Computed values

Within r2SCAN meta-GGA, AgAu2Zn (Immm) is found to have a nearest-neighbour bond length d(Au–Zn) of 2.66 Å and a nearest-neighbour bond length d(Ag–Zn) of 2.83 Å.

Na3GdAt6 (C2) was studied in r²SCAN+rVV10, where its nearest-neighbour bond length d(Gd–At) equals 3.15 Å and its nearest-neighbour bond length d(Na–At) equals 3.22 Å.